Computed values

| formula | case | theory | remark | result |
|---|---|---|---|---|
| an antiparallel bilayer of CdI2-type ZnCl2 on GaS in AbbA CbA stacking | sites lettered from the bottom, anions in capitals, strained to a common lattice | rev-vdW-DF2 | not checked against measurements | total energy relative to the AbbA BaC-stacked bilayer -0.67 meV per unit cell; interlayer distance between facing atomic planes 3.109 Å; electrostatic potential step Δφ across the slab (vacuum above minus below) 83.1 mV; interlayer shear mode (SM) frequency for rigid layers 16.6 cm⁻¹; interlayer breathing mode frequency in the rigid-layer approximation 32.4 cm⁻¹ |
| antiparallel-stacked heterobilayer of MgBr2 atop GaSe with the stacking sequence AbbA CbA | sites lettered from the bottom, anions in capitals, strained to a common lattice | r2SCAN+rVV10 | not checked against measurements | total energy relative to the AbbA BaC-stacked bilayer 0.42 meV per unit cell; interlayer distance between facing atomic planes 3.323 Å; electrostatic potential step Δφ across the slab (vacuum above minus below) 114.4 mV; interlayer shear mode (SM) frequency for rigid layers 13.6 cm⁻¹; interlayer breathing mode frequency in the rigid-layer approximation 27.0 cm⁻¹; electron transfer from the bottom layer to the top layer -2.79 ×10¹² cm⁻² |
| HfSSe monolayer on a GaSe monolayer in AbbA CbA stacking, with HfSSe ordered Se-Hf-S from the bottom | sites lettered from the bottom, anions in capitals, strained to a common lattice | r2SCAN+rVV10 | not checked against measurements | total energy relative to the AbbA BaC-stacked bilayer -9.51 meV per unit cell; interlayer distance between facing atomic planes 3.196 Å; electrostatic potential step Δφ across the slab (vacuum above minus below) 13.0 mV; interlayer shear mode (SM) frequency for rigid layers 14.3 cm⁻¹; interlayer breathing mode frequency in the rigid-layer approximation 26.1 cm⁻¹; electron transfer from the bottom layer to the top layer 1.12 ×10¹² cm⁻² |
| an antiparallel bilayer of MgCl2 on GaS in AbbA AcB stacking | sites lettered from the bottom, anions in capitals, strained to a common lattice | rev-vdW-DF2 | not checked against measurements | total energy relative to the AbbA BaC-stacked bilayer 49.63 meV per unit cell; interlayer distance between facing atomic planes 3.678 Å; electrostatic potential step Δφ across the slab (vacuum above minus below) 47.6 mV |